Calculated properties

| formula | space group | case | method | E_sol(Cu) [eV] | solution energy of Cu referenced to its chemical potential at saturation [eV] | volume change per Cu solute atom [Å3] | solution enthalpy difference (at saturation minus from the element) [eV] |
|---|---|---|---|---|---|---|---|
| tetragonal MoC | #109 | isolated Cu solute atom | DFT (LDA) | 3.96 | 3.96 | -1.6 | 0.00 |
| Co2TiSi | Fm-3m | dilute Cu solute | DFT (r2SCAN) | 0.22 | 0.22 | -1.1 | 0.00 |
| hexagonal Os3B4 | #194 | isolated Cu solute atom | DFT (r2SCAN) | 1.90 | 1.90 | -1.1 | 0.00 |
| monoclinic Fe5SiN6 | #5 | isolated Cu solute atom | DFT (r2SCAN) | 0.79 | 0.79 | 0.3 | 0.00 |